formula  system  functional  remark  initial-state Ga 1s binding-energy shift (relative to its element's mean in the defect-free film) [eV]  initial-state Ga 1s binding-energy shift (relative to the same atom without the defect) [eV]
InGaZnO₄ (amorphous)  Ga atom (bonded to 4 O; 3.10 Å from the defect) at an O vacancy (charge +2; the missing O was bonded to 1 Ga and 3 Zn; nearest metals Zn at 2.1 Å, Zn at 2.1 Å, Ga at 2.1 Å, Zn at 2.3 Å and Ga at 3.1 Å)  r²SCAN  not checked against measurements; a learned potential made the glass; without the cell's charged background, about 0.2 eV higher per unit of positive charge; with the core hole its sign may differ  0.21  0.27